First-principles data

formula & case & method & remark & result \\
\hline
amorphous In-Ga-Zn oxide (In:Ga:Zn = 2:3:1) & H atom (of a hydroxyl; nearest O at 0.974 and 2.18 Å; its O has Ga at 1.97 Å (which has 5 O), Ga at 1.97 Å (5 O)) at interstitial H (charge +1; as a hydroxyl; nearest metals Ga at 2.4 Å, Ga at 2.5 Å, Ga at 2.9 Å, Ga at 2.9 Å and In at 3.4 Å) & r2SCAN meta-GGA & such values missed their lab check, which had only other elements; a learned potential made the glass & ²H quadrupole coupling constant C_Q 0.272 MHz; asymmetry parameter η of the electric field gradient tensor 0.04 \\
wurtzite CdSe (P63mc) with I on 1.39% of the Se sites (2.4×10²⁰ cm⁻³) & periodic array of neutral dopants, at the undoped r2SCAN+rVV10 lattice, no spin-orbit coupling & LAK on r2SCAN geometries & not checked against measurements & EF − EC (undoped host with the same number of electrons in jellium) 0.740 eV \\